Calculated properties

superlattice of alternating rutile TiO2 and GeO2 layers in the (100) orientation, 2 and 2 cation planes in turn, stress-free by DFT-LDA (remark: not checked against measurements) => total energy minus that of 0.5 rutile TiO2 and 0.5 rutile GeO2 combined 0.6 meV per formula unit